Calculated properties

formula; case; method; remark; overall activation energy, largest rise from any state to a later one, with desorption included [eV]
hydroxylated monoclinic HfO2(-111) with 2.3 terminal and 2.3 bridging OH/nm²; reaction O-H* + Cu(acac)2 → O-Cu(acac)* + Hacac (first ligand exchange), periodic surface cell, 1.31 nm²; rev-vdW-DF2//r2SCAN+rVV10; "r2SCAN+rVV10 missed its lab check on barriers; a higher saddle may lie on the way; a lower path may exist"; 1.68